Simulation summary

r2SCAN+rVV10 predicts that the reaction HCl(g) → HCl(surface, split or whole) on HCl-adsorbed Si(100) (θ = 0.8 HCl/nm², clean starting surface: p(2×2), buckled dimers) (1.18 nm² cell) (remark: this method missed its lab check on metals) has a mean differential reaction energy over the range from zero to this coverage of -2.93 eV. HSE06 on r2SCAN geometries predicts that an In atom (bonded to 5 O; to 6 O without the defect; 2.09 Å from the defect) at an O vacancy (charge +2; the missing O was bonded to 1 In, 1 Ga and 2 Zn; nearest metals Zn at 1.8 Å, In at 2.1 Å, Zn at 2.5 Å, Ga at 2.7 Å and Zn at 3.1 Å) in amorphous In-Ga-Zn oxide (In:Ga:Zn = 2:1:3) (remark: such values missed their lab check, which had only other elements; a learned potential made the glass; includes a lasting rearrangement of the glass) has a ¹¹⁵In nuclear quadrupole coupling constant (C_Q) of 90 MHz. r2SCAN+rVV10 predicts that an anatase TiO₂ supercell of 16 formula units containing 1 substitutional Be (Ti site) and 1 interstitial Be (lowest arrangement found, stress-free, space group P1) (remark: not checked against measurements) has an O character of the VBM of 0.96, a relative contribution of Ti orbitals to the CB edge of 0.95 and a relative contribution of O orbitals to the CB edge of 0.05. DFT (PBEsol) predicts that ytterbium-doped HfO₂, antipolar orthorhombic phase (Pbca), 12.5% of cation sites doped, 3.12% of oxygen sites vacant as compensation (stress-free, one quasi-random Hf28Yb4O62 cell) (remark: not checked against measurements; 4f levels left out) has a calculated band gap (counting any defect levels) of 3.86 eV. ωB97M(2)//PBE0-D3(BJ) predicts that the gas-phase reaction Hdmap → CH3N(CH3)CH2CHCH2 + H2O (Hdmap: 1-dimethylamino-2-propanol) (remark: the same calculation in ωB97M-V missed its lab check on main-group barriers) has an enthalpy barrier at 298 K for one step of 275.4 kJ mol⁻¹. HSE06 on r2SCAN+rVV10 geometries predicts that tetragonal (P42/nmc) Hf0.5Zr0.5O2 with Ge on 6.25% of the cation sites (clamped to the polar phase's (001) plane at +1% biaxial strain, in its own lowest orientation, one quasi-random Hf15Zr15Ge2O64 cell) (remark: not checked against measurements; the tetragonal cell is distorted, and is tetragonal only on average) has a highest occupied level relative to that of the polar Pca2_1 film, aligned at the anions of -0.11 eV and a ΔE_CBM vs polar Pca21 film (anion alignment) of 0.26 eV. DFT (r2SCAN) gives polar orthorhombic (Pca21) HfO2 with Zr on 75% of the cation sites, with the dopants filling adjacent cation planes in turn, normal to the polar phase's c axis (stress-free, Zr24Hf8O64 cell, uniform polarization reversal through the tetragonal structure) (remark: the same calculation in r2SCAN+rVV10 missed its lab check; real films switch at far lower fields) a homogeneous-switching coercive field from the path's steepest slope, forward of 12.3 MV/cm and an intrinsic coercive field from the maximum slope of the switching path, backward of 12.3 MV/cm. DFT (PBEsol) predicts that Ir at the Ni position in NiSi (Pnma, no. 62) (remark: not checked against measurements) has a formation energy relative to the most stable Ir site in the extreme Ni-rich limit, where a native defect has zero formation energy of 0.00 eV, a formation energy relative to the most stable Ir site in the extreme Si-rich limit, where a native defect has zero formation energy of 0.00 eV and a defect formation energy relative to the lowest-energy Ir site, with chemical potentials halfway between their extremes of 0.00 eV. transition-state theory on r2SCAN-D4//PBE0-D3(BJ) predicts that the gas-phase reaction Si(OiPr)4 → SiH(OiPr)3 + Me2CO (remark: not checked against measurements) has a log10 of the HPL rate constant k∞ in s⁻¹ at 200 °C of -17.5, a log10 of the HPL rate constant k∞ in s⁻¹ at 300 °C of -12.1 and a log10 of the HPL rate constant k∞ in s⁻¹ at 400 °C of -8.2. r2SCAN on PBEsol geometries predicts that randomly placed Al atoms on Ti sites in Ti3Al (P63/mmc) (6.2 per 100 lattice sites, or 8% of the Ti sites) has a Fermi-level DOS per atom of 0.64 states/(eV atom). ωB97M-V/SMD//B3LYP-D4 predicts that the first intermediate in the aqueous cleavage of the Si-O bond of Si(OPO(OH)2)(OSiH3)2-OSiH3 (a cluster model of SiO2) by water (3 further explicit waters, in pure water, associative path; at this point: adduct) has a Si-O Wiberg bond order (bond to the leaving group) of 0.58, an IAO partial charge of the central Si of 1.88 e and a partial charge on the leaving oxygen from intrinsic atomic orbital analysis of -1.00 e. DFT (r2SCAN) predicts that Mn substitution for Ni at the coincidence-lattice interface between NiAl(110) and O-terminated α-quartz SiO₂(0001) (substituting for Ni 0.9 Å from the interface plane, one solute atom per 1.74 nm², matched at 15:8 surface cells, rotated by 30°, SiO2 strained by 2.9% and 0.8%) (remark: not checked against measurements; an idealized interface, with no sites tried inside the SiO2; the partner has distorted) has a segregation energy relative to a substitutional site in bulk NiAl (negative = favorable segregation) of -1.19 eV. RPBE predicts that CSi (F-43m, no. 216) (in shear on (111) along [-1-12], other stresses relaxed) has a true stress in shear at 1.4% strain of 2.15 GPa, a true stress in shear at 3.5% strain of 5.55 GPa, a true stress in shear at 7% strain of 11.6 GPa, a true stress in shear at 10.5% strain of 18.1 GPa, a true stress in shear at 14% strain of 24.8 GPa and a true stress in shear at 17.5% strain of 31.5 GPa. r2SCAN+rVV10 predicts that Cd adatom on free-standing single-layer hexagonal BN with a four-atom vacancy (one N plus its three nearest neighbours) whose 6 rim atoms are singly H-terminated (remark: not checked against measurements) has a ΔE‡ for passage through the sheet, relative to the landing site of 2.17 eV. RPBE//r2SCAN+rVV10 gives the reaction ZrI3* + F* → Zr vacancy + ZrFI3(g) at a top Zr atom (originally bonded to already come out onto the surface, 6.4 Å from its site, and has 6 F) on fluorinated m-ZrO₂(-111) with 18.0 F/nm² (in a rebuilt form of the surface, 1.33 nm² cell) (remark: not checked against measurements; the surface has many rebuilt forms, and lower ones may exist; the surface is metastable, as it has a lower form) an etch product desorption energy of 0.44 eV. dielectric-dependent range-separated hybrid r2SCAN predicts that Si_Sn defect in a free-standing 1T-SnS₂ monolayer (remark: a further charge may be stable) has a thermodynamically stable charge state with the Fermi level at mid-gap of 0.00 e, a highest thermodynamically stable charge state of 2 e and a most negative stable charge state of 0.00 e.